Simulation summary

a-InGaZnO₄, Ga atom (bonded to 4 O; 3.96 Å from the defect) at an O vacancy (charge +2; the missing O was bonded to 1 In, 1 Ga and 2 Zn; nearest metals Ga at 2.0 Å, Zn at 2.1 Å, Zn at 2.2 Å, In at 2.4 Å and Ga at 3.5 Å) by r²SCAN (remark: such values missed their lab check; a learned potential made the glass) -> ⁷¹Ga quadrupolar coupling constant C_Q -13.3 MHz, quadrupole asymmetry parameter η 0.60
CHCHCCCH on the Ni/Si-terminated (111) surface of NiSi by rev-vdW-DF2 -> shortest C-Si distance (adsorbate C, surface Si) 1.89 Å, shortest C-Ni distance (adsorbate C, surface Ni) 2.05 Å, maximum C–H bond distance in the adsorbate 1.10 Å, d_max(C-C) within the adsorbate 1.51 Å